zinc(II) selenide, In–vacancy complex (In_Zn–V_Se), charge -1 by r2SCAN (remark: such values missed their lab check, which had only other elements) → initial-state Se 3d BE shift vs. pristine bulk (one atom, 4.2 Å from defect center) -0.30 eV, initial-state contribution to the Zn 2p XPS binding-energy shift from the pristine crystal, averaged over 2 atoms 4.2 Å from the defect centre -0.37 eV, initial-state contribution to the Se 3d XPS binding-energy shift from the pristine crystal, averaged over 2 atoms 4.4 Å from the defect centre -0.49 eV, initial-state Se 3d BE shift vs. pristine bulk (one atom, 4.8 Å from defect center) -0.19 eV, initial-state Zn 2p BE shift vs. pristine bulk (one atom, 4.9 Å from defect center) -0.25 eV